Computed values

compound	symmetry	case	method	electronic DOS in a window of about ±0.4 eV centered on the Fermi energy [states/eV per atom]	DOS spin polarization near E_F [%]	M_tot per cell [Bohr magnetons]	highest spin magnetic moment among all atomic sites [Bohr magnetons]
cubic Sr2TaRuO6	Fm-3m	niobium substituting for tantalum (Nb_Ta), 1 in 4	WC	0.370	-34.49	3.522	0.662